Simulation summary

## Rh7In (space group Fm-3m)
derived from the RPA on the volume (on r2SCAN's orbitals) results
ρ_RPA: 12.03 g cm⁻³

## TiSnO4 (space group Cmmm)
the RPA on the bulk modulus (on r2SCAN's orbitals) results
RPA bulk modulus: 216 GPa

## Fe2Be (space group I4/mcm), (112) surface
r²SCAN results
E_vac − EF: 4.34 eV

## Ti5NbFe4 (space group P4/mmm)
r²SCAN results
bulk modulus B: 187 GPa

## Mo2Ni3Ge (space group P6_3/mmc)
PBEsol results
volume per atom: 12.2 Å3/atom

## smithsonite (ZnCO3) (space group R-3c)
r2SCAN+rVV10 results
bulk modulus B: 142 GPa
experiment: bulk modulus = 124 GPa

## Mg2Cd2TeSe3 (space group C2)
r2SCAN+rVV10 results
magnetic moment: 0.00 Bohr magnetons per atom

## DyTi2Ga4(110) slab (space group I4/mmm)
r²SCAN results
surface energy per unit area: 1.53 J/m^2

## ScAsTe (space group Pnma)
r²SCAN results
modulus of rigidity: 47 GPa
modulus of elasticity: 117 GPa

## rock-salt BaS (space group Fm-3m)
derived from diffusion Monte Carlo on cohesion (with LDA's fixed nodes) and from the RPA on formation and cohesion (on r2SCAN's orbitals) results
RPA underbinding in the cohesive energy: 0.19 eV/atom

## ScFeGe2 (space group Pbam)
r²SCAN results
calculated energy band gap: 0.00 eV

## CdZnSi2As4 (space group I-4)
r²SCAN results
volume per atom: 22.7 Å3/atom

## Al5Sb3Te3 (space group Pmm2)
r²SCAN results
volume per atom: 31.1 Å3/atom

## Sr2NiIrO6 (space group I4/m)
r²SCAN results
largest atomic magnetic moment: 1.70 μB
saturation magnetic polarisation Js: 0.00 T
energetic preference for ferromagnetism over the lowest-lying alternative ordering: -9 meV per magnetic atom

## BaB2S4 (space group Cc)
r2SCAN+rVV10, harmonic results
lowest Γ-point optical phonon frequency (r2SCAN, negative if imaginary): 65 cm⁻¹
highest optical phonon frequency at the Gamma point calculated with r2SCAN without LO/TO splitting: 909 cm⁻¹
lowest wavenumber of the cell-doubling phonons calculated with r2SCAN (negative if imaginary): 26 cm⁻¹
largest imaginary phonon frequency (r2SCAN, given as negative, 0 if none): 0 cm⁻¹
ω_max (r2SCAN): 918 cm⁻¹
mean vibrational frequency from the r²SCAN functional: 348 cm⁻¹

## AgSnF6 (space group P-1)
the RPA on the spins' coupling (on r2SCAN+U's orbitals) results
remark: too small to rank the orders
RPA ferromagnetic stabilization energy: 0.0 meV per magnetic atom